DFT results

Formula  System  Theory  Remark  Length of the shortest silicon–germanium bond [Å]  Si-Ge bond length (max) [Å]  Si–Al bond length to the adsorbate [Å]
dimerized (100) surface of Si0.5Ge0.5 with (2×1) periodicity and one hydrogen atom adsorbed on each dimer atom  surface Si atom (bonded to 3 Ge, and to Al of the adsorbate; level with the adsorbate-free surface's top heavy atom) beside the adsorbed product of the step Si-H* + AlMe3 → Si-AlMe2* + CH4, coverage 0.82 per nm²  r²SCAN+rVV10  one random arrangement of the alloy; the product may have lower forms  2.39  2.46  2.45